Formula  Symmetry  Case  Method  Remark  Result
In<sub>3</sub>Al<sub>3</sub>B<sub>2</sub>N<sub>8</sub>  Cmm2  neutral Al-site vacancy (site 2 of 2), 32-atom supercell  r²SCAN+D3(BJ)  -  net μ<sub>spin</sub> per cell 3 μB; maximum local spin moment 0.449 μB
YAG (Y<sub>3</sub>Al<sub>5</sub>O<sub>12</sub>)  Ia-3d  Zr incorporated on the Y sublattice, site fraction 1/12  r²SCAN+rVV10  -  net μ<sub>spin</sub> per cell 1 μB; maximum local spin moment 0.451 μB
MgV<sub>2</sub>O<sub>6</sub>  C2/m  Sc incorporated on the vanadium sublattice, site fraction 1/6  LDA+U  doubtful: the run may have ended in a false, metastable or unconverged electronic or spin state  net μ<sub>spin</sub> per cell 0.194 μB; maximum local spin moment 0.268 μB
double perovskite Sr<sub>2</sub>AlNbO<sub>6</sub>  -  In incorporated on the Sr sublattice, site fraction 1/8  r²SCAN+D3(BJ)  -  net μ<sub>spin</sub> per cell 1 μB; maximum local spin moment 0.470 μB
Sc<sub>4</sub>RuZn  P4/mmm  neutral Ru-on-Sc antisite defect (4-fold site), 24-atom supercell  hybrid DFT (HSE06)  doubtful  net μ<sub>spin</sub> per cell 3 μB
rhombohedral BiAlO<sub>3</sub>  R3c  vanadium incorporated on the Bi sublattice, site fraction 1/8  DFT (r2SCAN)  -  net μ<sub>spin</sub> per cell 2 μB; maximum local spin moment 1.691 μB
CrGa<sub>3</sub>  P4<sub>2</sub>/mnm  neutral Ga-site vacancy (2-fold site), 32-atom supercell  PBEsol+SOC  doubtful: the moment doesn't fit the electron count, so bands are partly filled on this k-mesh  net μ<sub>spin</sub> per cell 1.148 μB; maximum local spin moment 0.518 μB; largest orbital moment magnitude on any atom 0.006 μB
CaMn<sub>2</sub>NAs  Cmcm  neutral Ca self-interstitial, 30-atom supercell  DFT (LDA)  -  net μ<sub>spin</sub> per cell 0.009 μB; maximum local spin moment 2.932 μB
HgMnO<sub>3</sub>  R-3  neutral Mn self-interstitial, 30-atom supercell  LDA+U  doubtful: the moment doesn't fit the electron count, so bands are partly filled on this k-mesh  net μ<sub>spin</sub> per cell 4.337 μB; maximum local spin moment 4.488 μB
Zr<sub>2</sub>Sn<sub>2</sub>S<sub>5</sub>Se<sub>3</sub>  P3m1  P incorporated on the S sublattice (site 4 of 5), site fraction 1/20  DFT (LDA)  -  net μ<sub>spin</sub> per cell 0.991 μB; maximum local spin moment 0.402 μB
NaMg<sub>7</sub>C<sub>12</sub>  C2/m  near pair  mBEEF  -  net μ<sub>spin</sub> per cell 2.001 μB; maximum local spin moment 0.115 μB
MgMnVP<sub>2</sub>O<sub>8</sub>F<sub>2</sub>  P-1  neutral vanadium self-interstitial, 30-atom supercell  r²SCAN+rVV10  -  net μ<sub>spin</sub> per cell 17 μB; maximum local spin moment 4.330 μB